Computed values

Formula, Case, Functional, Remark, Ga 2p ⟨ΔEb⟩ over 5 Ga sites (zero at the mean Ga binding energy of the film without defects) [eV], "Lowest shift in Ga 2p core-electron binding energy (ΔCEBE) among 5 gallium sites, measured from the gallium mean in the defect-free film [eV]", "Maximum ΔEB(Ga 2p) over 5 Ga-occupied sites, referenced to the mean for Ga in the defect-free film [eV]", In 3d ⟨ΔEb⟩ over 15 In sites (zero at the mean In binding energy of the film without defects) [eV], "Lowest shift in In 3d core-electron binding energy (ΔCEBE) among 15 indium sites, measured from the indium mean in the defect-free film [eV]", "Maximum ΔEB(In 3d) over 15 In-occupied sites, referenced to the mean for In in the defect-free film [eV]"
a-InGaZnO₄ obtained at a quenching rate of 3 K ps⁻¹, metal atom (of those within 4 Å) whose 1s level changes most at interstitial H (charge +1), r2SCAN ΔSCF, "not checked against measurements; a learned potential made the glass; without the cell's charged background, about 0.2 eV higher per unit of positive charge; some sites include a lasting rearrangement of the glass", -0.15, -0.57, 0.09, 0.23, -0.16, 0.62